Computed values

AuAlWO$_6$ (No. 12) by r2SCAN+rVV10 -> formation energy from the elements -2.00 eV/atom
rock-salt ZrO by r2SCAN+rVV10 -> formation energy from the elements -2.52 eV/atom
SbBr$_2$Cl$_9$ (No. 2) by r2SCAN+rVV10 -> formation energy from the elements -0.51 eV/atom
Ta$_3$Mn$_3$C (No. 123) by r²SCAN -> formation energy from the elements -0.20 eV/atom
V$_3$(PO$_4$)$_2$ (No. 12) by r2SCAN+U -> formation energy from the elements -2.45 eV/atom
Zr$_5$TiN$_2$ (No. 51) by r²SCAN -> formation energy from the elements -1.04 eV/atom
Sr2InAlO5 (I4/mmm) by r²SCAN -> formation energy from the elements -2.73 eV/atom
Ca$_2$ScAsS$_2$ (No. 139) by r2SCAN+rVV10 -> formation energy from the elements -2.18 eV/atom
Pd$_8$Si (No. 65) by r²SCAN -> formation energy from the elements -0.27 eV/atom
TiCoZnSb$_2$ (No. 11) by r2SCAN+rVV10 -> formation energy from the elements -0.26 eV/atom
Sc$_2$ZrSnO$_6$ (No. 146) by r²SCAN -> formation energy from the elements -3.15 eV/atom
Li$_3$Ni$_2$N$_2$ (No. 25) by r²SCAN -> formation energy from the elements -0.33 eV/atom
Ba$_2$Mn$_3$Sb$_2$O$_2$ (No. 139) by r²SCAN -> formation energy from the elements -1.50 eV/atom
AgBiS (No. 62) by r2SCAN+rVV10 -> formation energy from the elements -0.08 eV/atom
Ca$_3$CSe (No. 164) by r²SCAN -> formation energy from the elements -0.90 eV/atom
Zr$_2$SiSe$_6$ (No. 14) by r2SCAN+rVV10 -> formation energy from the elements -1.21 eV/atom